Ge3Sb4O12 (space group I-43d), temperature: 300 K
functional: r²SCAN
frequency below which heat is carried in 100 nm grains (50%): 39 cm-1
frequency below which heat is carried in 100 nm grains (90%): 142 cm-1

β-Li2SO4 (space group P21/c), at 300 K
functional: r²SCAN
frequency below which heat is carried in 100 nm grains (50%): 72 cm-1
frequency below which heat is carried in 100 nm grains (90%): 167 cm-1

Na2PdC2 (space group P-3m1), temperature: 300 K
functional: r²SCAN
frequency below which heat is carried in 100 nm grains (90%): 406 cm-1

fluorapatite (calcium fluoride phosphate), temperature: 300 K
functional: r²SCAN
frequency below which heat is carried in 100 nm grains (90%): 253 cm-1

Pd(NO3)2 (palladium nitrate) (space group P21/c), temperature: 300 K
functional: r2SCAN+rVV10
frequency below which heat is carried in 100 nm grains (50%): 61 cm-1
frequency below which heat is carried in 100 nm grains (90%): 183 cm-1

thenardite (sodium sulfate) (space group Fddd), temperature: 300 K
functional: r²SCAN
frequency below which heat is carried in 100 nm grains (50%): 77 cm-1
frequency below which heat is carried in 100 nm grains (90%): 178 cm-1

erbium aluminum garnet (Er3Al5O12), temperature: 600 K
functional: r²SCAN
frequency below which heat is carried in 100 nm grains (50%): 58 cm-1
frequency below which heat is carried in 100 nm grains (90%): 368 cm-1

Sn3W(PO4)6 (space group R3), temperature: 300 K
functional: r²SCAN
frequency below which heat is carried in 100 nm grains (90%): 226 cm-1

C4H4CdN10 (space group Pbcn), temperature: 300 K
functional: r2SCAN+rVV10
frequency below which heat is carried in 100 nm grains (50%): 52 cm-1

Sr6Al7O16 (space group I-43d), temperature: 300 K
functional: r²SCAN
frequency below which heat is carried in 100 nm grains (50%): 51 cm-1
frequency below which heat is carried in 100 nm grains (90%): 147 cm-1

Rb2CuV2O4(PO4)2 (space group P21/c), at 300 K
functional: r²SCAN
frequency below which heat is carried in 100 nm grains (50%): 80 cm-1

Cd3Al2Si3O12 (space group Ia-3d), at 300 K
functional: r²SCAN
frequency below which heat is carried in 100 nm grains (50%): 64 cm-1
frequency below which heat is carried in 100 nm grains (90%): 348 cm-1

KNa2YSi6O15 (space group Imma), at 600 K
functional: r²SCAN
frequency below which heat is carried in 100 nm grains (90%): 441 cm-1

KNaTeO3·3H2O (space group P31c), temperature: 300 K
functional: r²SCAN
frequency below which heat is carried in 100 nm grains (90%): 137 cm-1

Zn4P6ON12 (space group I-43m), at 600 K
functional: r²SCAN
frequency below which heat is carried in 100 nm grains (50%): 90 cm-1
frequency below which heat is carried in 100 nm grains (90%): 478 cm-1

epsilon-magnesium hydroxyphosphate, temperature: 300 K
functional: r²SCAN
frequency below which heat is carried in 100 nm grains (50%): 102 cm-1

Fr2SrV4O12 (space group P4/mmm), at 300 K
functional: r2SCAN+U
frequency below which heat is carried in 100 nm grains (50%): 103 cm-1
frequency below which heat is carried in 100 nm grains (90%): 833 cm-1

Zn4B6O12Te (space group I-43m), temperature: 600 K
functional: r²SCAN
frequency below which heat is carried in 100 nm grains (50%): 127 cm-1
frequency below which heat is carried in 100 nm grains (90%): 663 cm-1

PdS2O7 (palladium(II) disulfate) (space group P21/c), temperature: 300 K
functional: r²SCAN
frequency below which heat is carried in 100 nm grains (50%): 49 cm-1

K2Al(SO4)F3 (space group Pbcn), at 300 K
functional: r²SCAN
frequency below which heat is carried in 100 nm grains (50%): 94 cm-1

Sr2ZnRhO6 (space group P21/c), at 300 K
functional: r²SCAN
frequency below which heat is carried in 100 nm grains (50%): 79 cm-1
frequency below which heat is carried in 100 nm grains (90%): 505 cm-1

Na3SbO3 (space group I-43m), temperature: 300 K
functional: r²SCAN
frequency below which heat is carried in 100 nm grains (50%): 48 cm-1
frequency below which heat is carried in 100 nm grains (90%): 134 cm-1

SrSO4 (strontium sulfate) (space group P21/c), temperature: 300 K
functional: r²SCAN
frequency below which heat is carried in 100 nm grains (50%): 66 cm-1

AlAsO4 (aluminum arsenate) (space group I-4), temperature: 300 K
functional: r²SCAN
frequency below which heat is carried in 100 nm grains (50%): 82 cm-1
frequency below which heat is carried in 100 nm grains (90%): 183 cm-1